First-principles data

Ni4Mn3Al (space group Im-3m)
functional: GGA-PBEsol
density of states within about 0.4 eV of the Fermi level: 0.793 states/eV per atom
spin polarisation near the Fermi level: -31.98 %
largest spin moment on one atom: 3.310 μB